First-principles data

When vacancy-ordered double perovskite K₂SnI₆ (Fm3̄m, no. 225) is calculated with PET-MAD-S 1.6 (machine-learned potential), the longitudinal wave velocity of the polycrystalline aggregate is 2.096 km/s, the vt (polycrystal) is 1.077 km/s and the Debye temperature (elastic) is 102.9 K.